Simulation summary

PbSnO$_3$ (lead metastannate) (space group C2/m, #12), (100) surface plane, 12.6 Å thick film by WC (remark: doubtful: it includes the strain energy of another functional's geometry) → surface energy per unit area 0.32 J/m2
BaCuZn$_2$ (11$\bar{2}$0) (space group R$\bar{3}$m, #166), 8.5 Å thick film by PET-OMAD-S (machine-learned potential) → surface energy per unit area 0.72 J/m2
CrRu2 (space group Pnma), (010) surface, 8.0 Å film by DFT (PBEsol) → surface energy per unit area 3.12 J/m2
LaRuCo$_2$ (11$\bar{2}$0) (space group R3m, #160), 8.3 Å thick film by DFT (r2SCAN) → surface energy per unit area 1.62 J/m2
RbMnSe$_2$ (100) (space group I$\bar{4}$m2, #119), 7.9 Å thick film by DFT (PBEsol) → surface energy per unit area 0.36 J/m2
Fe4PdNi7 (space group P-1), (001) surface, 6.1 Å film by DFT (r2SCAN) → surface energy per unit area 2.27 J/m2
RhNi$_2$Zn$_3$ (101) (space group P4/mmm, #123), 11.0 Å thick film by DFT (PBEsol) → surface energy per unit area 2.22 J/m2
ZrIrPtZn (space group I-4m2), (100) surface, 6.1 Å film by DFT (PBEsol) → surface energy per unit area 2.32 J/m2
Hf$_2$Sb (001) (space group I4/mmm, #139), 4.7 Å thick film by r²SCAN+rVV10 (remark: doubtful: it includes the strain energy of another functional's geometry) → surface energy per unit area 2.58 J/m2
Nb$_4$CoAs (101) (space group P4/mcc, #124), 7.8 Å thick film by vdW-DF-C09 (remark: doubtful: it includes the strain energy of another functional's geometry) → surface energy per unit area 2.56 J/m2
wolframite-type iron(II) molybdate (110), 3.6 Å thick film by DFT (r2SCAN) (remark: doubtful: it includes the strain energy of another functional's geometry) → surface energy per unit area 0.90 J/m2
MgZnSi2O6 (space group C2/c), (001) surface, 7.4 Å film by DFT (r2SCAN) → surface energy per unit area 1.52 J/m2
K$_2$TeBr$_4$I$_2$ (001) (space group C2/m, #12), 19.3 Å thick film by MACE-MPA-0 (machine-learned potential) → surface energy per unit area 0.04 J/m2
HfTi3Ga2 (space group Pmc21), (010) surface, 8.3 Å film by rev-vdW-DF2 (remark: doubtful: it includes the strain energy of another functional's geometry) → surface energy per unit area 2.21 J/m2
La$_2$Sc$_4$Ge$_3$O$_2$ (101) (space group I4/mmm, #139), 12.6 Å thick film by DFT (r2SCAN) → surface energy per unit area 1.22 J/m2
Ag$_2$GeS$_2$Te (100) (space group Imm2, #44), 6.2 Å thick film by HISS (remark: doubtful: it includes the strain energy of another functional's geometry) → surface energy per unit area 0.33 J/m2
Mg4NbRh5 (space group P4/mmm), (101) surface, 12.2 Å film by r²SCAN+D3(BJ) → surface energy per unit area 2.43 J/m2
LuRhSn (space group P-62m), (10-10) surface, 6.5 Å film by hybrid DFT (HSE06) (remark: doubtful: it includes the strain energy of another functional's geometry) → surface energy per unit area 1.50 J/m2
WVO$_4$ (110) (space group I4$_1$md, #109), 7.1 Å thick film by DFT (r2SCAN) → surface energy per unit area 1.29 J/m2
Au$_6$Cu$_7$ (10$\bar{1}$1) (space group R$\bar{3}$m, #166), 12.6 Å thick film by MACE-MPA-0 (machine-learned potential) → surface energy per unit area 0.96 J/m2
Fe$_3$Pt (0001) (space group P6$_3$/mmc, #194), 10.6 Å thick film by SevenNet-0 (machine-learned potential) → surface energy per unit area 1.42 J/m2
TaIrSi (001) (space group Pnma, #62), 10.9 Å thick film by DFT (r2SCAN) → surface energy per unit area 3.07 J/m2
CuInSn$_2$ (110) (space group P4/mmm, #123), 6.8 Å thick film by DFT (r2SCAN) → surface energy per unit area 0.25 J/m2
Ca3NiIn3Ge2 (space group P-62m), (10-10) surface, 18.9 Å film by DFT (PBEsol) → surface energy per unit area 0.99 J/m2
SrTl3 (space group Pm-3m), (111) surface, 14.1 Å film by DFT (PBEsol) → surface energy per unit area 0.47 J/m2
Ta$_2$Co$_3$Si (10$\bar{1}$0) (space group P6$_3$/mmc, #194), 12.5 Å thick film by hybrid DFT (HSE06) (remark: doubtful: it includes the strain energy of another functional's geometry) → surface energy per unit area 3.25 J/m2
ilmenite-type calcium stannate (11$\bar{2}$0), 8.3 Å thick film by r²SCAN+rVV10 → surface energy per unit area 1.50 J/m2
Mg$_4$YPt$_5$ (101) (space group P4/mmm, #123), 9.8 Å thick film by r²SCAN+SOC (remark: doubtful: it includes the strain energy of another functional's geometry) → surface energy per unit area 1.61 J/m2
SbTeSe (100) (space group C2/m, #12), 18.8 Å thick film by DFT (r2SCAN) → surface energy per unit area 0.26 J/m2
Hf4SbAs2P (space group P-6m2), (11-20) surface, 7.5 Å film by MACE-MPA-0 (machine-learned potential) → surface energy per unit area 1.22 J/m2
YIr$_2$GaSi (100) (space group P4/nmm, #129), 6.1 Å thick film by PET-OMat-S (machine-learned potential) → surface energy per unit area 1.57 J/m2
Sr$_2$Ca$_2$Mg (100) (space group I4/mmm, #139), 4.2 Å thick film by DFT (PBEsol) → surface energy per unit area 0.54 J/m2